Calculated properties

Crystal & Space group & Functional & Electron effective mass m$_{e}$* at 13° from a [mₑ] & Electron effective mass along an axis tilted 11 degrees from [01$\bar{1}$] [mₑ] & Electron effective mass at 25° from the normal to the ac plane [mₑ] \\
\hline
C$_{12}$H$_{30}$N$_{4}$O$_{4}$ & P$\bar{1}$ & r2SCAN+rVV10 & 1.2 & 3.4 & 7.4 \\